Computed values

| Formula | Space group | Method | Atomic volume [Å³ per atom] |
|---|---|---|---|
| Zr5Pb3S | P63/mcm | r2SCAN meta-GGA | 21.8 |